When Sn3(AsO4)F3 [No. 146] is calculated with DFT-r2SCAN, the energy above hull is 163 meV/atom, the cohesive energy is 4.23 eV/atom, the density is 4.53 g/cm³ and the formation energy with spin-orbit coupling is -1.798 eV/atom.